Computed values

Compound & Symmetry & Functional & Computed Eg [eV] \\
\hline
Mg27Te23S4 & F-43m & HSE & 2.89 \\
Ga2InZnAs3Te & Cmc2_1 & HSE & 1.17 \\